First-principles data

Ti₅C₄O (Immm, no. 71), (001) surface plane, d_slab = 7.6 Å by DFT-HSE06 -> work function 3.50 eV
Co₂ZrGe₂ (I4/mmm, no. 139), (100) surface plane, d_slab = 7.5 Å by DFT (LDA) -> work function 4.70 eV
TaSi₂C₃ (I-4m2, no. 119), (100) surface plane, d_slab = 9.5 Å by MS1 -> work function 4.20 eV
Cu₆Zn (R-3, no. 148), (10-11) surface plane, d_slab = 12.7 Å by BEEF-vdW -> work function 4.50 eV
MgZr3Pt2PdAl2 (Amm2), (010) surface, 12.4 Å film by DFT-r2SCAN -> work function 3.88 eV
Mg₅Pd₄Ni (P4/mmm, no. 123), (110) surface plane, d_slab = 8.5 Å by DFT-HSE06 -> work function 3.94 eV
AuAg₄In (Cmmm, no. 65), (100) surface plane, d_slab = 8.2 Å by DFT-PBEsol -> work function 4.49 eV
CoCu2Al (R3m), (11-20) surface, 3.9 Å film by DFT-r2SCAN -> work function 4.49 eV
Ti3Rh4Au (R-3m), (10-10) surface, 3.8 Å film by DFT-HSE06 -> work function 4.15 eV
RuRh₂Pt (I-4m2, no. 119), (100) surface plane, d_slab = 9.5 Å by TM -> work function 5.23 eV
Ca3Au4Ge2 (C2/m), (001) surface, 15.9 Å film by DFT-PBEsol (remark: doubtful: this method may have relaxed the cell to another structure than the given one) -> work function 3.27 eV
Mg5Cu (P-62m), (10-10) surface, 4.6 Å film by DFT-PBEsol -> work function 3.52 eV
TaV₅C₆ (C2/m, no. 12), (010) surface plane, d_slab = 8.9 Å by DFT-HSE06 -> work function 4.48 eV
YZr₅N₆ (C2/m, no. 12), (010) surface plane, d_slab = 9.7 Å by DFT-r2SCAN -> work function 2.61 eV
TaCrAlC (P-6m2, no. 187), (11-20) surface plane, d_slab = 7.4 Å by DFT-PBEsol (remark: doubtful) -> work function 3.87 eV
BaSrIrGa (R3m, no. 160), (11-20) surface plane, d_slab = 4.3 Å by r²SCAN+SOC -> work function 2.45 eV
Ir₈Co (I4/mmm, no. 139), (100) surface plane, d_slab = 8.0 Å by DFT-HSE06 (remark: doubtful) -> work function 4.69 eV
Mn₃Fe₄ (C2/m, no. 12), (100) surface plane, d_slab = 8.0 Å by DFT-HSE06 (remark: doubtful) -> work function 4.01 eV
PdAuIn2 (Fm-3m), (110) surface, 7.0 Å film by rev-vdW-DF2 -> work function 4.68 eV
Ru4IrNiAl4 (P4mm), (110) surface, 6.2 Å film by DFT-PBEsol -> work function 4.96 eV
SnSb₃Te₆ (Cm, no. 8), ultrathin sheet, 2-layer slab by r²SCAN+D3(BJ) -> work function 4.90 eV
TaAlB (Cmcm, no. 63), (001) surface plane, d_slab = 7.7 Å by HISS -> work function 4.08 eV
HfRuFeGa (F-43m, no. 216), (110) surface plane, d_slab = 4.3 Å by DFT-PBEsol -> work function 4.15 eV
TiGe, thin film exposing the (001) face, roughly 9 Å in thickness, outermost Ti sites occupied by Si by WC -> work function 4.57 eV
RbK2PtO4 (I-4m2), (100) surface, 15.8 Å film by DFT-r2SCAN -> work function 4.59 eV
Zr₃PtPd₂Al₃ (P-62m, no. 189), (10-10) surface plane, d_slab = 11.9 Å by r²SCAN+SOC -> work function 3.61 eV
MgZrSb (I4/mmm, no. 139), (001) surface plane, d_slab = 14.7 Å by HSE12s+SOC -> work function 3.51 eV
SrMg2Rh2 (P4/mbm), (100) surface, 7.8 Å film by DFT (LDA) -> work function 4.02 eV
La4InGa2 (R-3m), (10-11) surface, 13.4 Å film by DFT (LDA) -> work function 2.93 eV
Mn₃N (P-6m2, no. 187), (11-20) surface plane, d_slab = 3.8 Å by DFT-PBEsol (remark: doubtful) -> work function 4.07 eV
NbRhNi (Amm2), (010) surface, 5.4 Å film by HSEsol (remark: doubtful: the cell's symmetry or starting geometry may have kept it from a lower structure) -> work function 4.52 eV
Nb₅Ru₆Pt (Immm, no. 71), (001) surface plane, d_slab = 6.3 Å by DFT-HSE06 -> work function 4.74 eV